Simulation summary

MACE-MPA-0 (machine-learned potential) gives Mn2Al2Ge in P-3m1 a wavenumber of the lowest-lying optical phonon at the Brillouin zone centre (negative if imaginary) of 100.1 cm-1.